rev-vdW-DF2 run on CH2CH_ads → C2H2_ads + H_ads on silicon-terminated CoSi2(111) (remark: not checked against measurements) finished: surface reaction energy ΔE, each adsorbate in its own cell = -0.07 eV
r2SCAN run on cubic rhodium metal [Fm-3m], W(Rh) center finished: point-defect relaxation volume from a 216-site supercell calculation = 1.9 Å^3, distance from the point-defect atom to the closest rhodium atom = 2.67 Å, QTAIM charge of the W defect atom = 1.19 e
optB88-vdW//rev-vdW-DF2 run on C2H5-precovered (4.1 nm⁻²), Al-terminated θ-CuAl2(001) with adsorbed Al(C2H5)3, surface cell area 1.46 nm² (remark: the same calculation in rev-vdW-DF2 missed its lab check on clean surfaces; the surface itself rearranges) finished: E_ad (negative = bound) = -0.86 eV
ωB97X-D3(BJ) run on the transition state of the gas-phase protolysis Ir(EtCp)(chd) + HCl → Ir(chd)Cl + EtCpH, singlet path; EtCpH: 1-ethylcyclopentadiene, chd: 1,3-cyclohexadiene finished: length of the forming H–C bond = 1.17 Å, Mayer bond order of the developing hydrogen–carbon bond = 0.73
HSE06 run on polar orthorhombic (Pca21) Hf0.5Zr0.5O2 with Al on 6.25% of the cation sites and Ta on 6.25% of the cation sites, zero stress, one Hf14Zr14Al2Ta2O64 special quasirandom structure (SQS) finished: ⟨ε^S⟩, static relative permittivity = 24.1, ε_a at fixed strain (static, long axis) = 19.6, ε_22(0), electronic plus ionic, at fixed strain = 26.3, static dielectric constant parallel to the polarization axis c at constant strain = 26.3
r2SCAN+rVV10//rev-vdW-DF2 run on ZnCl2 on Cu(111) (remark: the same calculation in rev-vdW-DF2 missed its lab check; some starts fell apart, so it may be short-lived) finished: E_ad (negative = bound) = -1.69 eV, reaction energy of formation from solid zinc, gaseous HCl and gaseous H2 = -2.42 eV
transition-state theory on rev-vdW-DF2//r2SCAN+rVV10 run on clean Mo(110) surface, reaction MoOCl4 → MoCl4* + O* at a full inhibitor layer of aniline (bound by aniline → C6H6N* + ½ H2; 2.6 per nm²), supercell area 1.54 nm², p_gas = 10 Pa (remark: not checked against measurements; each molecule is taken to wait as the bound ion; from a constrained structure, not a true saddle; with estimated vibrations) finished: log10 of the reverse rate constant in s⁻¹ at 400 °C = 3.4
r2SCAN run on amorphous oxide of In and Zn in the atomic ratio 2:1, In atom (bonded to 5 O at 2.09 to 2.24 Å), quenched sample no. 2, free of defects (remark: such values missed their lab check, which had only other elements; a learned potential made the glass; the sign means little, as η is near 1) finished: C_Q(¹¹⁵In) = -86 MHz, asymmetry parameter of the nuclear quadrupole interaction = 0.98
rev-vdW-DF2 run on CH3Cl adsorbed on Si-terminated HfSi(210) (axes b < c < a) finished: closest Cl(ads)–Hf(surf) contact = 2.67 Å, C–H bond distance in the adsorbate = 1.09 Å, C–Cl bond distance in the adsorbate = 1.82 Å
RPBE run on Σ5 (210)[001] symmetric tilt grain boundary in CsCl-type RuAl containing interstitial F, one solute per 1.19 nm² of boundary area (remark: not checked against measurements) finished: ΔW_sep per solute atom (Rice-Wang), as-cleaved solute site, negative for embrittlement = -3.39 eV
r2SCAN ΔSCF on r2SCAN+rVV10 geometries run on amorphous Al2O3 with a surface OH density of 7.2 nm⁻², I atom (bonded to Si; accepting an H bond from O; one of 3 alike) of intact adsorbed SiI4, coverage = 0.90/nm2 (remark: not checked against measurements; one small patch, and a learned potential made the glass; the surface is metastable, as it has a lower form; at best metastable, as a reacted form is lower) finished: I 3d5/2 core-level shift with respect to Si-bound I in gaseous SiI4 = -2.10 eV, I 3d5/2 initial-state shift vs. Si-bound I in SiI4(g) = -1.22 eV, screening term in ΔE_B(I 3d5/2) relative to Si-bound I in SiI4(g) = -0.88 eV
r2SCAN+rVV10 run on BCl3 on OH/H-terminated Si(100)-(2×1), one of each per dimer, with the OH groups all on one side of the dimer row, coverage 0.85 per nm², reacted: split into BOHCl2 (with OH from the surface, unbound) and Cl (on Si), 1 B-Cl bond opened (remark: not checked against measurements; other products may be lower) finished: reactive adsorption energy relative to the gas-phase molecule (negative = exothermic) = -1.30 eV
ωB97M-V/SMD//B3LYP-D4 run on the first transition state in the aqueous cleavage of the Si-O bond of Si(OH)3-OAs(OH)2 (a cluster model of arsenic-doped oxide) by HF with H3O⁺, 3 further explicit waters, etchant at 1 mol/L, its parts already together, associative path; at this point: Si-F forms and H transfer finished: Wiberg bond index of the Si–O bond to the leaving group = 0.77, intrinsic atomic orbital partial charge on the central silicon atom = 1.91 e, leaving-oxygen IAO charge = -0.96 e, bond order (Wiberg) of the nascent Si–F bond = 0.14
ωB97M-V/SMD//B3LYP-D4 with no outer waters run on [Cu(NH3)(OH)(H2O)3]⁺ dissolved in water, square pyramidal, doublet finished: intrinsic atomic orbital partial charge on copper = 1.39 e, intrinsic atomic orbital charge on the ammonia ligand = 0.16 e, average H2O ligand charge (IAO) = 0.07 e, IAO fragment charge of the hydroxido ligand = -0.76 e, IAO charge on the most positive H = 0.438 e, integrated spin density on Cu = 0.71
r2SCAN + SOC + Boltzmann transport with a constant relaxation time run on zeta′-Au5Sn, r²SCAN geometry (remark: the same calculation in r2SCAN missed its lab check on Hall coefficients for a constant mean free path; the mean Hall coefficient's sign depends on the scattering that is assumed) finished: 295 K ordinary Hall coeff. (low field, B along a, − for electrons, + for holes) = -0.667 ×10⁻¹⁰ m³/C, weak-field ordinary Hall constant at 295 K for a c-axis field (positive if hole-like) = 0.899 ×10⁻¹⁰ m³/C, direction-averaged ordinary low-field Hall coefficient R_H at 295 K (negative for electrons) = -0.145 ×10⁻¹⁰ m³/C
RPBE//r2SCAN+rVV10 run on otherwise Cl-covered Si(001)-2×1 with rebonded SB steps, reaction CH3* + H* → CH4(g) (recombinative desorption) at two neighbouring rebonded atoms at a step's foot (Si-CH3 and Ge-H), 4.73 nm² cell (remark: r2SCAN+rVV10 missed its lab check on barriers) finished: E_act = 2.45 eV, reverse activation energy from the adsorbed products = 1.10 eV
RPBE//rev-vdW-DF2 run on dissociation of Mo((CH3)3CNH)(NH2)* into Mo(NH2)* and (CH3)3CNH* on Mo/N-terminated β-Mo2N(001) (remark: this method puts whole depositions too far uphill; the program warned about an electronic state) finished: surface reaction energy ΔE, each adsorbate in its own cell = 1.13 eV
ωB97M-V//ωB97X-D3(BJ) run on gas-phase ion-pair formation e⁻ + Ru(acac)2(CO) → Ru(acac)(CO)⁺ + acac⁻ + e⁻, acac: acetylacetonato (remark: not checked against measurements) finished: thermochemical threshold at 0 K = 8.11 eV
r2SCAN+rVV10//rev-vdW-DF2 run on CHNH2(a) → NH2(a) + CH(a) on the ruthenium (10-15) surface (remark: the same calculation in rev-vdW-DF2 missed its lab check) finished: forward activation barrier from the adsorbed reactant = 1.00 eV
rev-vdW-DF2 run on Ni_Ta in the outermost atomic layer of Ta(110) (remark: this method missed its lab check on pure metals) finished: substitution energy relative to bulk Ta and ferromagnetic bulk Ni = -0.41 eV, E_segr from a like site at 4.6 Å depth to this site (negative if exothermic) = -0.37 eV
HSE06 run on monoclinic IGZO [P2/m], N(O) center, cation-ordered model, O sublattice site surrounded by 2 Ga + 2 Zn at 1.99 Å on average, spin moment 1 μB at charge +2 and 2 μB at charge +1, higher-energy local minimum at charge +1 (remark: one charge is never the lowest (negative U); one charge would lose its carrier to a band; from an extrapolated curve; such barriers missed their lab check, and real ones can be far lower) finished: classical barrier to electron trapping by the defect in charge state +2, from configuration-coordinate curves = 0.25 eV, Marcus electron-capture barrier, q = +2 = 0.26 eV, classical activation energy for hole capture at charge +1, from the CC diagram = 0.97 eV, Marcus activation energy for hole capture by the defect in charge state +1 = 1.31 eV
transition-state theory on rev-vdW-DF2//r2SCAN+rVV10 run on amorphous SiO2 with 4.1 OH per nm², reaction [C2H3O2]* + Hf(MeCp)2Me(OMe) → Me* + [C2H3O2]Hf(MeCp)2(OMe) (Hf(MeCp)2Me(OMe) = methoxo(methyl)bis(methylcyclopentadienyl)hafnium) at a full inhibitor layer of acetic acid (bound by AcOH + OH* → C2H3O2* + H2O; 3.4 per nm²), 1.45 nm² cell, gas at 10 Pa (remark: not checked against measurements; an unconfirmed saddle; one patch of a glass that a learned potential made; the slab has a lower form; with estimated vibrations) finished: log10 of the surface reaction rate constant relative to the adsorbed state, k in s⁻¹, T = 250 °C = -6.4
HSE06 run on polar orthorhombic (Pca21) Hf0.5Zr0.5O2 with La on 3.12% of the cation sites and F on 1.56% of the anion sites, zero stress, single Zr16Hf15LaO63F SQS, single domain, axis 1 ∥ long axis, axis 3 ∥ P (fluorite reference) (remark: not checked against measurements) finished: C44 = 92 GPa, C55 = 81 GPa, C66 = 121 GPa
LAK on r2SCAN geometries run on amorphous InGaZnO_x (In/Ga/Zn molar ratio 1/4/1), O atom (bonded to 3 Ga; 2.45 Å from the defect) at an O vacancy holding one H (charge -1; as H on metal; the missing O was bonded to 3 Ga; nearest metals Ga at 1.5 Å, Ga at 1.6 Å, Ga at 2.1 Å, Ga at 2.7 Å and Ga at 3.4 Å) (remark: such values missed their lab check; a learned potential made the glass; metals trap two of the electrons, and in HSE06 such forms are almost never as stable as charge +1) finished: oxygen-17 quadrupolar coupling C_Q = 5.25 MHz
ωB97M-V//r2SCAN+rVV10 run on β-Si3N4(0001) with mixed NH2 (6.0 per nm²) and NH (6.0 per nm²) termination, reaction N-H* + Mo(NtBu)2(NMe2)2 → N-Mo(NtBu)2(NMe2)* + HNMe2 (first ligand exchange), 1.50 nm² surface cell (remark: not checked against measurements) finished: ΔE_ads before reaction (negative if bound) = -0.85 eV, reaction energy ΔE, separated reactants → separated products = -0.79 eV, energy of reaction from isolated reactants to adsorbed products, before any product desorbs = -0.65 eV
ωB97M-V//ωB97X-D3(BJ) run on the gas-phase dissociative ionization e⁻ + Si(OMe)(OEt) → Si(OMe)⁺ + OEt + 2 e⁻ (remark: not checked against measurements; a structure keeps a stray imaginary mode) finished: thermochemical threshold at 0 K = 10.80 eV
CCSD(T)//PBE0-D3(BJ) run on gas-phase reaction Zr(NEtMe)(OMe)3 → ZrH(OMe)3 + MeN=CHMe (remark: not checked against measurements) finished: reaction enthalpy ΔH_r at T = 298 K = 172.1 kJ mol⁻¹
HSE06 ΔSCF run on bilayer of a-Al2O3 on top of a-In3GaZn2O8, Zn atom (bonded to 4 O at 1.89 to 2.01 Å; 6.5 Å into the amorphous In3GaZn2O8 from the interface) in a stack (remark: atoms' shifts narrowly missed their lab check; one small model of the interface) finished: Zn 2p binding energy shift relative to the average inside the amorphous In3GaZn2O8 = -0.28 eV
ωB97X-D3(BJ) run on gaseous GaCl2(NHtBu)⁺, doublet, cation of: (tert-butylamido)dichlorogallium (remark: the ion is at best metastable) finished: net Hirshfeld charge on the Ga atom = 0.61 e, Hirshfeld charge on each Cl atom = -0.10 e, Hirshfeld charge on the tert-butylamido ligand = 0.58 e, Hirshfeld atomic spin population of gallium = 0.03, Hirshfeld spin population per Cl atom = 0.01, Hirshfeld spin population on the tert-butylamido ligand = 0.95
PW6B95-D3(BJ)//ωB97X-D3(BJ) run on oxidative addition reaction Mo(CO)5 + SiH2Cl2 → MoH(SiHCl2)(CO)5 in the gas phase (remark: the same calculation in ωB97M-V missed its lab check on transition metals' reaction enthalpies; the bond is only partly broken in the product) finished: enthalpy change of the reaction at 298 K = -75.3 kJ mol⁻¹
DD-PBE0 run on interstitial O in amorphous In-Ga-Zn oxide (In:Ga:Zn = 4:2:3), at a site where it rests at charge 0 as a peroxide ion, with O bonded to Ga at 1.92 Å, Zn at 2.08 Å, and O bonded to Zn at 1.94 Å, Zn at 1.99 Å (remark: a learned potential made the glass; not checked against measurements, and a related check on crystals missed; a single hole may be bound too weakly; one site in one model) finished: (-/0) defect level below the bottom of the conduction band = 0.78 eV, (2-/-) defect level below the bottom of the conduction band = 1.57 eV, (-/0) defect level above the top of the valence band = 2.32 eV, (2-/-) defect level above the top of the valence band = 1.53 eV
PBE0-D3(BJ)//ωB97X-D3(BJ) run on gas-phase negative ion formation via e⁻ + SnF2Cl → SnFCl + F⁻ (remark: not checked against measurements) finished: thermochemical threshold at 0 K = -0.50 eV